DFT results

LaSeO3F(100) in P-1, 9.2 Å thick film by hybrid DFT (HSE06) -> calculated lowest direct bandgap 5.978 eV
BeHg2Te3(100) in Cmc21, 19.6 Å thick film by HISS -> calculated lowest direct bandgap 1.897 eV
SrMg2O3 in Immm, (100) surface, 6.7 Å film by DFT (PBEsol) -> calculated lowest direct bandgap 2.467 eV
HfZrSe2Te2 in Pm, 2D sheet, 1-layer-thick film by HSE06+D3(BJ) -> calculated lowest direct bandgap 0.420 eV
AgIn2PSe2(100) in I-4m2, 4.2 Å thick film by GW (G0W0@r2SCAN) -> calculated lowest direct bandgap 2.015 eV
FrICl2 in R-3m by rVV10 -> calculated lowest direct bandgap 2.596 eV
2H-SnS2 in P-3m1, sheet, 5 layers by HSE06@PBE -> calculated lowest direct bandgap 2.567 eV; vs experiment: bulk SnS2 (CdI2 type (C6), P-3m1): smallest direct gap = 2.88 eV (direct transition, optical absorption)
CsYSnCl6(11-20) in P312, 3.6 Å thick film by HSE12s -> calculated lowest direct bandgap 3.936 eV
MgGa2Te4(101) in I-42m, 21.4 Å thick film by HISS -> calculated lowest direct bandgap 1.890 eV
strontium orthogermanate(110) in P21/m, 7.9 Å thick film by hybrid DFT (HSE06) -> calculated lowest direct bandgap 3.890 eV
Ba2CdAsBi(100) in Cmc21, 7.1 Å thick film by DFT (r2SCAN) -> calculated lowest direct bandgap 0.460 eV
Na2LiPSe4 in I-4 by hybrid DFT (HSE06) -> calculated lowest direct bandgap 2.423 eV
GaAlAsSb(010) in Pmm2, 18.8 Å thick film by DFT (r2SCAN) -> calculated lowest direct bandgap 1.171 eV
RaSb2O6 in P-31m by hybrid DFT (HSE06) -> calculated lowest direct bandgap 4.777 eV
In3Ga2P5(100) in Imm2, 8.0 Å thick film by hybrid DFT (HSE06) -> calculated lowest direct bandgap 1.917 eV
RbAuSeS2(100) in C2/c, 9.1 Å thick film by sX-LDA (remark: doubtful: the cells may differ in a second way, such as a distortion that only some of them made, so their differences needn't come from the stated change) -> calculated lowest direct bandgap 2.110 eV
HgPo in P3121 by hybrid DFT (HSE06) -> calculated lowest direct bandgap 0.658 eV
Sc6PtSe5(010) in C2/m, 11.5 Å thick film by hybrid DFT (HSE06) -> calculated lowest direct bandgap 0.303 eV
PdSnS4 in P2/m, 2D sheet, 1-layer-thick film by HSE06+D3 -> calculated lowest direct bandgap 1.899 eV
layered perovskite distrontium ruthenate(100), 3.8 Å thick film by HISS+SOC (remark: doubtful) -> calculated lowest direct bandgap 2.498 eV
Tl2Cu2GeTe4(110) in Fmm2, 8.3 Å thick film by HISS -> calculated lowest direct bandgap 1.758 eV
In3GaPAs3(11-20) in P3m1, 4.2 Å thick film by HISS -> calculated lowest direct bandgap 2.699 eV
ThRhSb(110) in F-43m, 11.7 Å thick film by HSEsol -> calculated lowest direct bandgap 0.545 eV
CsSnFBr2 in P21/m by optB88-vdW -> calculated lowest direct bandgap 2.859 eV